formula & case & functional & remark & segregation energy from a substitutional site in bulk NiSi2 (negative if bound) (most stable site) [eV] \\
\hline
C substitution for Si at the Σ11 (113)[1-10] symmetric tilt GB in fluorite NiSi$_{2}$ & Γ = 1/0.72 atoms/nm² & RPBE & not checked against measurements; the solute relaxes over 1 Å off that site & -1.82 \\